{"compound": "alpha-gadolinium(III) sulfide (001)", "system": "d_slab = 15.1 Å", "method": "HSE12", "magnetic moment [Bohr magnetons per atom]": 2.80}